Calculated properties

In the lab, CsScS2O8 (phase not stated) shows a formation enthalpy of -2592 kJ/mol. Calculations on trigonal CsScS2O8 in P-3m1, no. 164 with DFT-LDA yield a formation enthalpy of -2.41 eV atom⁻¹.

Calculations on Rb2PdO2 in Cmc21 with r2SCAN+D3(BJ)-ATM yield a formation enthalpy of -1.15 eV atom⁻¹.

Calculations on monoclinic Ba3Pb2SnS6 in C2, no. 5 with WC yield a formation enthalpy of -1.46 eV atom⁻¹.

Calculations on Co2AlSi2 in P-3m1 with DFT (PBEsol) yield a formation enthalpy of -0.62 eV atom⁻¹.

Experimentally, AlSb (F-43m) has a formation enthalpy of -12.034 kcal/mol (298 K). Calculations on AlSb with PET-OMat-S (machine-learned potential) yield a formation enthalpy of -0.15 eV atom⁻¹.

Calculations on cubic YScIrNi in F-43m, no. 216 with SCAN (remark: doubtful: it includes the strain energy of another functional's geometry) yield a formation enthalpy of -0.77 eV atom⁻¹.

Calculations on cubic IrRh3 in Pm-3m, no. 221 with PET-OMat-S (machine-learned potential) yield a formation enthalpy of -0.01 eV atom⁻¹.

Calculations on orthorhombic Hf2CrN3 in Immm, no. 71 with r2SCAN meta-GGA yield a formation enthalpy of -1.50 eV atom⁻¹.